- gas-phase reaction BiMe2(OH) → BiMe2 + OH: PBE0-D3(BJ) d(Bi-O) to the leaving ligand in the reactant 2.086 Å, total WMBO to the leaving ligand 0.75, relaxed force constant of the bond that breaks 260 N/m, q_Bader(LG), reactant (LG = leaving group) -0.61 e, vertical bond dissociation energy, electronic energy only 316 kJ/mol
- gas-phase reaction Bi(OH)3 → Bi(OH)2 + OH: PBE0-D3(BJ) d(Bi-O) to the leaving ligand in the reactant 2.054 Å, total WMBO to the leaving ligand 0.76, relaxed force constant of the bond that breaks 277 N/m, q_Bader(LG), reactant (LG = leaving group) -0.61 e, vertical bond dissociation energy, electronic energy only 349 kJ/mol
- gas-phase reaction BiMe2(OtBu) → BiMe2 + OtBu: PBE0-D3(BJ) d(Bi-O) to the leaving ligand in the reactant 2.089 Å, total WMBO to the leaving ligand 0.72, relaxed force constant of the bond that breaks 244 N/m, q_Bader(LG), reactant (LG = leaving group) -0.61 e, vertical bond dissociation energy, electronic energy only 268 kJ/mol